{"formula": "YAgSe2", "sg": "P3m1", "xc": "r2SCAN", "magnetic moment [μB per atom]": 0.00}
{"formula": "L10 titanium aluminide", "xc": "PBEsol", "magnetic moment [μB per atom]": 0.00}
{"formula": "BaZnIn3", "sg": "I4mm", "xc": "r2SCAN", "magnetic moment [μB per atom]": 0.00}
{"formula": "trigonal YCuZnP2", "sg": "P3m1", "xc": "r2SCAN", "magnetic moment [μB per atom]": 0.00}
{"formula": "monoclinic yttrium oxybromide (YOBr)", "sg": "C2/m", "xc": "r2SCAN+D4", "magnetic moment [μB per atom]": 0.00}
{"formula": "tetragonal Tl2CdGeTe4", "sg": "I-42m", "xc": "r2SCAN+rVV10", "magnetic moment [μB per atom]": 0.00}
{"formula": "cubic calcium hexafluorozirconate", "sg": "Fm-3m", "xc": "r2SCAN", "magnetic moment [μB per atom]": 0.00}
{"formula": "La3SnN", "sg": "Pm-3m", "xc": "r2SCAN", "magnetic moment [μB per atom]": 0.00}
{"formula": "trigonal cesium hexafluorostannate (Cs2SnF6)", "sg": "P-3m1", "xc": "r2SCAN+rVV10", "magnetic moment [μB per atom]": 0.00}
{"formula": "cubic InAl3", "sg": "Pm-3m", "xc": "r2SCAN", "magnetic moment [μB per atom]": 0.00}
{"formula": "tetragonal MgIr2B2", "sg": "I4/mmm", "xc": "r2SCAN", "magnetic moment [μB per atom]": 0.00}
{"formula": "ZrBeB", "sg": "P-6m2", "xc": "r2SCAN", "magnetic moment [μB per atom]": 0.00}
{"formula": "orthorhombic CeCoSi2", "sg": "Cmcm", "xc": "r2SCAN", "remark": "the magnetic order is undecided", "magnetic moment [μB per atom]": 0.00}
{"formula": "ZrRhSb", "sg": "F-43m", "xc": "HSE06+D3", "magnetic moment [μB per atom]": 0.00}
{"formula": "rhombohedral NiHg", "sg": "R-3m", "xc": "r2SCAN", "magnetic moment [μB per atom]": 0.00}
{"formula": "Li2SiF6", "sg": "P321", "xc": "r2SCAN+rVV10", "magnetic moment [μB per atom]": 0.00}
{"formula": "orthorhombic LuPt2Si", "sg": "Pnma", "xc": "r2SCAN", "magnetic moment [μB per atom]": 0.00}
{"formula": "monoclinic lithium metaplumbate (Li2PbO3)", "sg": "C2/c", "xc": "HSE06", "magnetic moment [μB per atom]": 0.00}
{"formula": "L10 CoNi", "sg": "P4/mmm", "xc": "r2SCAN", "magnetic moment [μB per atom]": 1.29, "experiment": "Co0.5Ni0.5 (alloy, Fm-3m): saturation moment per atom = 1.14 μB"}
{"formula": "hexagonal CuZn3", "sg": "P63/mmc", "xc": "r2SCAN", "magnetic moment [μB per atom]": 0.00}
{"formula": "half-Heusler YPdSb", "sg": "F-43m", "xc": "r2SCAN+rVV10", "magnetic moment [μB per atom]": 0.00}
{"formula": "CeRuC2", "sg": "Cmcm", "xc": "r2SCAN", "magnetic moment [μB per atom]": 0.00}
{"formula": "A15 triniobium tin", "sg": "Pm-3n", "xc": "PBEsol", "magnetic moment [μB per atom]": 0.00}
{"formula": "A15 Mo3Os", "sg": "Pm-3n", "xc": "r2SCAN", "magnetic moment [μB per atom]": 0.00}
{"formula": "tetragonal ThPt2Si2", "sg": "P4/nmm", "xc": "r2SCAN", "magnetic moment [μB per atom]": 0.00}
{"formula": "chalcopyrite BeSnAs2", "xc": "HSE06", "magnetic moment [μB per atom]": 0.00}
{"formula": "cubic Cs2LiTlF6", "sg": "Fm-3m", "xc": "r2SCAN", "magnetic moment [μB per atom]": 0.00}
{"formula": "half-Heusler YNiSb", "xc": "r2SCAN+rVV10", "magnetic moment [μB per atom]": 0.00}
{"formula": "orthorhombic CeIn", "sg": "Pmmm", "xc": "r2SCAN", "magnetic moment [μB per atom]": 0.00}
{"formula": "cubic potassium hexafluoronickelate (K2NiF6)", "sg": "Fm-3m", "xc": "r2SCAN+rVV10", "magnetic moment [μB per atom]": 0.00}
{"formula": "cubic barium aluminum niobate (Ba2AlNbO6)", "sg": "Fm-3m", "xc": "r2SCAN", "magnetic moment [μB per atom]": 0.00}
{"formula": "rhombohedral KTlSe2", "sg": "R-3m", "xc": "r2SCAN", "magnetic moment [μB per atom]": 0.00}